Calculated properties

PdF3(10-10) slab (space group P321), film 6.3 angstroms in thickness | DFT (LDA) | E_vac − E_VBM 8.2 eV